DFT results

| formula | case | theory | remark | log10 of the fractional coverage of physisorbed or chemisorbed intact molecules in equilibrium with the gas at 250 °C, not counting reactions |
|---|---|---|---|---|
| methylated amorphous SiO2 with 2.8 Si-CH3/nm² and 1.4 OH/nm² (model of SiOCH) | tris(acetylacetonato)iridium adsorbed on a full inhibitor layer of (dimethylamino)trimethylsilane (bound by SiMe3(NMe2) + H* → SiC3H9* + C2H7N; 0.7 per nm²), 1.45 nm² cell, gas at 10 Pa | transition-state theory on optB88-vdW//r²SCAN+rVV10 | not checked against measurements; crowded by its periodic images; one patch of a glass that a learned potential made; the slab may have a lower form; with estimated vibrations | -2.2 |
| bare W(110) | tetraisopropoxohafnium adsorbed on a full inhibitor layer of (dimethylamino)trimethylsilane (bound by SiMe3(NMe2) → SiC5H14N* + ½ H2; 2.0 per nm²), less one molecule per cell,, 1.48 nm² cell, gas at 10 Pa | transition-state theory on r²SCAN+rVV10 | not checked against measurements; with estimated vibrations | -5.1 |
| amorphous Si3N4 with 4.3 NH2 and 4.3 NH per nm² | HfCl4 adsorbed on a full inhibitor layer of hexafluoroacetylacetone (enol) (bound by Hhfac + NH2* → C5HO2F6* + NH3; 1.7 per nm²), less one molecule per cell,, 1.16 nm² cell, gas at 10 Pa | transition-state theory on optB88-vdW//r²SCAN+rVV10 | not checked against measurements; one patch of a glass that a learned potential made; the slab has a lower form; with estimated vibrations | 0.0 |